Computed values

crystal  space group  system  theory  remark  result
monoclinic ZrO2  P21/c  Ta on Zr's site next to interstitial O, charge 0, spin 1/2, about C1 symmetry  PBEsol on HSE06 geometries  this charge is never the stable one  net spin on all the O atoms 1.03 electrons; net spin on all the Ta atoms 0.00 electrons; net spin on all the Zr atoms -0.03 electrons
ordered GeSe0.75S0.25  #2  rhenium atom occupying a germanium lattice site (ReGe), ordered alloy phase, 2i site with 1 S and 2 Se in the first coordination shell, ⟨d⟩ = 2.53 Å, atoms exchanged with pure-element reservoirs  HSE06 hybrid DFT  a hybrid suits this metal reservoir poorly; not checked against measurements  formation energy with Fermi level in mid gap 1.61 eV; most stable charge with Fermi level in mid gap -1 e; formation energy with Fermi level at valence band top (charge +1) 1.43 eV; formation energy with Fermi level at valence band top (charge 0) 1.70 eV; formation energy with Fermi level at valence band top (charge -1) 2.35 eV
α-cristobalite SiO2(101) with a single-silanol density of 4.9 nm⁻²  -  reaction O-AlCl2* + H2O2 → O-AlCl(OOH)* + HCl (co-reactant's ligand exchange; following O-H* + AlCl3 → O-AlCl2* + HCl; the grafted Al is bonded to one O and one OH of the surface), A_cell = 1.63 nm²  transition-state theory on HSE06-D3(BJ)//r2SCAN+rVV10  r2SCAN+rVV10 missed its lab check on barriers; a higher saddle may lie on the way  log10 of the rate constant of crossing the barrier in s⁻¹ (from the adsorbed state, 400 °C) 2.9
amorphous mixed oxide of indium, gallium and zinc in the atomic proportions 4:1:1  -  metal with a share of the trapped electrons at interstitial H (charge -1; with two electrons trapped on metals)  HSE06 on r2SCAN geometries  such values missed their lab check; a learned potential made the glass; most sites may ionize in a larger cell; some sites include a lasting rearrangement of the glass; most sites are probably less stable than at charge +1  size of the quadrupole coupling C_Q of ⁶⁷Zn (mean over 4 sites where that is Zn) 30.6 MHz; size of the quadrupole coupling C_Q of ⁶⁷Zn (lowest of 4 sites where that is Zn) 17.2 MHz; size of the quadrupole coupling C_Q of ⁶⁷Zn (highest of 4 sites where that is Zn) 48.5 MHz; scatter (1σ) of the size of the quadrupole coupling C_Q of ⁶⁷Zn (over 4 sites where that is Zn) 15.4 MHz
OSG (SiCOH) with one methyl group per three Si atoms (modeled as Si30C10O55H30)  -  reaction Si-O + H2S → Si-SH + H-O of one molecule with one Si-O bond, local geometry of one site selected for a low transition state: Si–O 1.63 Å, Si–O–Si 126°, 4 O nearest neighbours at the attacked Si, 2 Si at the leaving O  r2SCAN+rVV10  not checked against measurements; the glass is a bond-switching model  energy of the molecule beside the bond before it reacts (relative to the free gas and the empty glass) -0.44 eV
ordered Hf0.5Zr0.5O2  #7  scandium atom occupying a hafnium lattice site (ScHf), polar orthorhombic phase, Hf and Zr in alternate (001) planes, charge +1, spin 1, about C1 symmetry, nucleus: O with 2 Hf at 2.02 to 2.23 Å and 1 Zr at 2.17 Å, 2.56 Å from the atom with the most spin  HSE06 hybrid DFT  a lower, rearranged state exists  principal ¹⁷O hyperfine value (smallest in size) 0.09 MHz; principal ¹⁷O hyperfine value (middle in size) 0.25 MHz; principal ¹⁷O hyperfine value (largest in size) -23.7 MHz; core-polarization part of the isotropic ¹⁷O hyperfine coupling 6.71 MHz
surface reaction HCOOH_ads → HCOO_ads + H_ads on Mo(110) with 1.7 × 10¹⁴ cm⁻² of preadsorbed (CH3)3CN  -  slab cell with a surface area of 1.75 nm²  optB88-vdW//rev-vdW-DF2  the same calculation in rev-vdW-DF2 missed its lab check on clean surfaces' barriers; the clean surface's cell may differ in width; further bonds break past the saddle  energy of the transition state less that on the clean surface, both relative to the gas -0.23 eV
amorphous mixed oxide of indium, gallium and zinc in the atomic proportions 2:1:2  -  O atom (bonded to 1 Ga and 3 Zn; 3.43 Å from the defect) at an O vacancy (charge +2; the missing O was bonded to 1 In, 1 Ga and 2 Zn; nearest metals Ga at 2.1 Å, Zn at 2.4 Å, In at 2.6 Å, Zn at 2.8 Å and In at 3.1 Å)  HSE06 on r2SCAN geometries  such values missed their lab check; a learned potential made the glass; includes a lasting rearrangement of the glass  quadrupole coupling C_Q of ¹⁷O 1.72 MHz
regular Hf atom (as a self-trapping site) near the interface of La-doped HfO2/SiO2 on Si(001)  -  site bound to 5 O in a-HfO2, 0.7 Å away from interface 2, the first between SiO2 and HfO2  HSE06 hybrid DFT  one site in one model  net spin moment (charge state 0) 0.00 μB
bare AlN(10-10)  -  F atom (bonded to Al of the surface; the higher in binding energy of 2 such) of reacted hexafluorobutadiene (split into 3 × F (on Al) and C4F3 (on Al and N)), coverage 1.08 per nm²  HSE06 ΔSCF on r2SCAN+rVV10 geometries  not checked against measurements; other products may be lower  core-level F 1s binding-energy shift (relative to F bonded to C in gaseous C4F6, F-C 1.31 Å) -5.76 eV
ordered In0.5Al0.5P  #115  manganese interstitial (Mn_i), Δμ_i = 0 for all elements, relative to the elemental phases  HSE06 hybrid DFT  a lower state may be missing; a hybrid suits this metal reservoir poorly; not checked against measurements  formation energy with Fermi level in mid gap 0.78 eV; most stable charge with Fermi level in mid gap 2 e; formation energy with Fermi level at valence band top (charge +2) -1.49 eV; formation energy with Fermi level at valence band top (charge +1) 0.06 eV; formation energy with Fermi level at valence band top (charge 0) 2.21 eV
Al7BN8  #8  cobalt atom occupying an aluminum lattice site (CoAl), ordered-alloy cell, site 4b, N coordination number 4, mean interatomic distance to these N atoms 1.90 Å  DD-RSH-CAM  this method missed its lab check on levels  emission width at 300 K (electron capture at charge 0) 0.65 eV
atomic boron on the stepped (211) surface of rhodium  -  most favorable site, 1.4 B atoms nm⁻²  r2SCAN+rVV10 on rescaled rev-vdW-DF2 geometries  the same calculation in rev-vdW-DF2 missed its lab check on pure metals; the slab may have a lower magnetic state  adsorption energy (B taken from gaseous BH3 minus 3/2 H2, negative if exothermic) -2.23 eV
amorphous mixed oxide of indium, gallium and zinc in the atomic proportions 3:2:1  -  In atom (bonded to 6 O at 2.11 to 2.39 Å), pristine, quenched model 8  r2SCAN with semicore states  such values missed their lab check, which had only other elements; a learned potential made the glass  quadrupole coupling C_Q of ¹¹⁵In 274 MHz
gaseous W(CO)4(PMe3)  -  name: tetracarbonyl(trimethylphosphine)tungsten  binary-encounter-Bethe (BEB) theory on Hartree-Fock orbitals with an ωB97M-V threshold  not checked against measurements  electron-impact ionization rate coefficient (Maxwellian electrons, kT = 2 eV) 1.9e-15 m³/s; electron-impact ionization rate coefficient (Maxwellian electrons, kT = 3 eV) 9.4e-15 m³/s; electron-impact ionization rate coefficient (Maxwellian electrons, kT = 5 eV) 4.4e-14 m³/s; electron-impact ionization rate coefficient (Maxwellian electrons, kT = 10 eV) 2e-13 m³/s
C  #227  substitutional nickel (NiC), charge +1, spin 1/2, about C2v symmetry, nucleus: C with 3 C at 1.47 to 1.52 Å and 1 Ni at 1.75 Å, 1.75 Å from the atom with the most spin, mean of 2 alike  DD-PBE0 on HSE06 geometries  -  isotropic ¹³C hyperfine coupling a 36.1 MHz; axial ¹³C hyperfine coupling b (A∥ = a + 2b) 28.9 MHz; net spin on the atom (in its Voronoi cell) 0.226 electrons
β-Si3N4(0001) with 6.0 NH2 and 6.0 NH per nm²  -  Cl atom (in Cl4Ta; bonded to Ta; one of 4 alike) of the adsorbed product of the step N-H* + TaCl5 → N-TaCl4* + HCl, coverage 0.67 per nm²  r2SCAN on r2SCAN+rVV10 geometries  the product may have lower forms  Bader charge of Cl (ground state) -0.61 e; Bader charge of Cl (with the core hole, counting its charge) 0.07 e; adsorbate's gain of Bader electrons with the core hole (which overstates the charge transfer) 0.20; range of the initial-state Cl 2p3/2 shifts over the like atoms (highest less lowest) 0.09 eV
Au interstitial in hydrogenated amorphous silicon carbonitride (a-SiCN:H, 39 at.% H)  -  charge 0 e, most stable site in each amorphous cell, cell-averaged  r2SCAN meta-GGA  not checked against measurements; the glass is a bond-switching model; charge or spin leaves the guest in some cells  solution energy (against bulk Au) 1.78 eV; solution energy (against a free Au atom) -1.65 eV
amorphous InZnO_x (In/Zn = 1/5)  -  O atom (of a hydroxyl; neighbours Zn at 1.99 Å (which has 4 O), Zn at 2.07 Å (4 O), In at 2.17 Å (5 O); H at 1.022 Å; 1.02 Å from the defect) at interstitial H (charge +1; as a hydroxyl; nearest metals Zn at 2.4 Å, Zn at 2.5 Å, Zn at 2.5 Å, Zn at 2.6 Å and In at 2.7 Å)  r2SCAN ΔSCF  a learned potential made the glass; without the cell's charged background, about 0.2 eV higher per unit of positive charge  core-level O 1s binding-energy shift (relative to its element's mean in the defect-free film) 1.29 eV
polar orthorhombic (Pca21) HfO2  -  on a (101) polar-phase template at +3% epitaxial strain, each phase in its own minimum-energy orientation  r2SCAN meta-GGA  not checked against measurements  shortest edge of the pseudocubic cell 5.066 Å; middle edge of the pseudocubic cell 5.181 Å; longest edge of the pseudocubic cell 5.278 Å
amorphous GaZnO_x (Ga/Zn = 5/1)  -  O atom (bonded to 2 Ga and 1 Zn at 1.88 to 2.02 Å), pristine, quenched model 3  r2SCAN with semicore states  such values missed their lab check; a learned potential made the glass  quadrupole coupling C_Q of ¹⁷O 6.13 MHz
amorphous InGaO_x (In/Ga = 1/2)  -  O atom (bonded to 2 In and 1 Ga; 3.73 Å from the defect) at an O vacancy holding one H (charge -1; as H on metal; the missing O was bonded to 3 In and 1 Ga; nearest metals Ga at 1.8 Å, In at 2.2 Å, In at 2.4 Å, In at 2.7 Å and Ga at 2.8 Å)  r2SCAN meta-GGA  such values missed their lab check; a learned potential made the glass; metals trap two of the electrons, and in HSE06 such forms are almost never as stable as charge +1; includes a lasting rearrangement of the glass  quadrupole coupling C_Q of ¹⁷O 6.28 MHz; field-gradient asymmetry η 0.26
ordered Ga0.25Al0.75P  #215  gold interstitial (Au_i), alloy with ordered site occupancies  HSE06 hybrid DFT  a lower state may be missing; a further charge may be stable; this method missed its lab check  highest stable charge 1 e; lowest stable charge -1 e
amorphous GaZnO_x (Ga/Zn = 1/2)  -  Zn atom (bonded to 4 O at 1.92 to 2.05 Å), pristine, quenched model 6  LAK on r2SCAN geometries  such values missed their lab check; a learned potential made the glass  quadrupole coupling C_Q of ⁶⁷Zn -15.8 MHz